When a freestanding sheet of InI (+1% uniaxial strain in its plane, at right angles to a shortest lattice vector) is calculated with GLLB-SC, the m_e* is 0.25 m_e. We ran PBE on CdIn2Se2Te2 (C2) (-1.5% uniaxial strain along [100]) and found that its m_e* is 0.10 m_e. When CuAlTi2O6 (R3) is calculated with r²SCAN (remark: doubtful), the m_e* is 3.20 m_e. When alpha-CsSO2F (-3% biaxial strain in the (001) plane, other dimensions held) is calculated with PBEsol (remark: doubtful: the k-points may have missed a band edge, or a crossing of bands), the m_e* is 3.39 m_e.